Simulation summary

| Crystal | System | Theory | Remark | Result |
|---|---|---|---|---|
| MgCp2 adsorbed on fluorinated monoclinic HfO2(001), with 7.6 bridging F per nm² | coverage 0.95 per nm², intact | HSE06-D3//r2SCAN+rVV10 | not checked against measurements; partly dissociated, with a bond stretched by over 18%; one of several forms of this termination; the surface is metastable, as it has a lower form | adsorption energy (negative if bound) -1.72 eV |
| fluorinated wz-ZnO(10-10) (11.9 F/nm²) with adsorbed AlCl3 | coverage 0.75 per nm², intact | RPA@PBEsol//r2SCAN+rVV10 | not checked against measurements; counts from the monomer, though the vapour can be largely dimers; the surface is metastable, as it has a lower form; at best metastable, as a reacted form is lower in r2SCAN+rVV10; a bond of the surface opens | adsorption energy (negative if bound) -1.76 eV |
| SiI3N(CH3)2 on Si-terminated TiSi(210) (b < c < a setting) | - | r2SCAN+rVV10//rev-vdW-DF2 | the same calculation in rev-vdW-DF2 missed its lab check | adsorption energy (negative if bound) -1.33 eV; formation energy (against CH4(g), NH3(g), SiH4(g), HI(g) and H2(g)) -1.86 eV |
| Al(CH3)3* on W(110) | - | optB88-vdW//rev-vdW-DF2 | the same calculation in rev-vdW-DF2 missed its lab check; some starts fell apart, so it may be short-lived | adsorption energy (negative if bound) -1.76 eV; formation energy (against Al(s), CH4(g) and H2(g)) 0.07 eV |